Calculated properties

r²SCAN ΔSCF run on zincblende CdTe (space group F-43m), In_Cd, charge +1, atom: Te with 1 In at 2.83 Å and 3 Cd at 2.89 Å, 2.8 Å from the defect (remark: such values missed their lab check, which had only other elements) finished: EB(Te 3d) − EB(Te 3d, perfect crystal) = 0.54 eV, Te 3d BE shift due to initial-state effects, relative to the perfect lattice = 0.58 eV, ΔEB(Te 3d) due to final-state effects (vs. the pristine host) = -0.04 eV